Computed values

## 4H-SiC, La replacing Si (La(Si)), 4H polytype, quasi-cubic (k) Si site, neutral, 1 unpaired electron, 1e20 defects/cm³
HSE06 (partly with r2SCAN force constants) + T-matrix and Boltzmann transport results
remark: the same calculation in r2SCAN missed its lab check; leaves out scattering by the defect's spin or reorientation; from a small supercell, whose images affect the defect strongly; the force constants are rough
lattice thermal conductivity perpendicular to the c axis at 300 K: 123 W/mK
lattice thermal conductivity along the c axis at 300 K: 115 W/mK